First-principles data

DFT-r2SCAN predicts that ordered In₀.₂Al₀.₈P [No. 119] (remark: without LO-TO splitting) has a highest Γ-point phonon frequency of 473 cm-1.

DFT-r2SCAN predicts that NaInS2 [P-3m1] has a unit cell dimension a of 3.796 Å, a unit cell dimension c of 6.757 Å, a mass per unit volume of 3.977 g/cc and an average distance from each atom to its closest neighbor of 2.709 Å.

DFT-PBEsol predicts that sphalerite-type cadmium selenide (+3% biaxial strain in the (111) plane) has an energy relative to the unstrained structure of 12.66 meV atom⁻¹ and an average in-plane stress (tensile positive) of 2.438 GPa.

PET-OMAD-S (machine-learned potential) gives Nb₃W₂Mo₂ [No. 166] a ΔHf of -0.07 eV atom⁻¹.

DFT-HSE06 gives CrAlF₆ [No. 148] a unit cell dimension a of 5.048 Å, a unit cell dimension c of 12.84 Å, a mass per unit volume of 3.393 g/cc and an average distance from each atom to its closest neighbor of 1.818 Å.

DFT-PBEsol gives Ti₄GaAlN₂ [No. 187] a V/N of 12.8 Å³/atom.

DFT-r2SCAN gives ordered Hf₀.₅Zr₀.₅O₂ [No. 119] (remark: doubtful: two programs disagree under PBEsol) a lattice thermal conductivity (κxx + κyy + κzz)/3 at room temperature of 15.65 W/mK, a κph(300 K) perpendicular to the c axis of 19.45 W/mK, a c-axis lattice thermal conductivity at room temperature of 8.047 W/mK and a directionally averaged lattice thermal conductivity at room temperature without isotope scattering of 15.77 W/mK.

MACE-MPA-0 (machine-learned potential) predicts that Rh₃PtGa₂ [No. 10] (+1% biaxial strain in the (001) plane) has a V/N of 14.5 Å³/atom.

PET-MAD-S 1.6+D3(BJ) (machine-learned potential) gives LiRhSe₂ [No. 160] a lowest ω_opt(Γ) (< 0 if imaginary) of 151.2 cm-1.

MACE-MPA-0 (machine-learned potential) gives Au₃Ag₄ [No. 71] (+2.4% uniaxial strain along [010]) (remark: without LO-TO splitting) a highest Γ-point phonon frequency of 133 cm-1.

DD-RSH-CAM predicts that NaCaLaF6 [P3] (-3% biaxial strain in the (0001) plane, other dimensions held) has a computed smallest valence-to-conduction band gap at the same k-point of 13.90 eV.

DFT-HSE06 predicts that Be₂CuInS₄ [No. 121] has a computed smallest valence-to-conduction band gap at the same k-point of 2.877 eV.